r2SCAN gives Chevrel phase Mo6ErS8 a permittivity at 633 nm (ε1) of 22 and a permittivity at 633 nm (ε2) of 13.
r2SCAN+rVV10 gives AgIn3Sb2Te2 (space group P-4m2) a bulk over shear modulus of 2.61, a longitudinal sound speed of 3.42 km/s, a transverse sound speed of 1.72 km/s, a mean sound speed of 1.93 km/s, a Debye temperature of 178 K and a minimum lattice thermal conductivity of 0.36 W/(m K).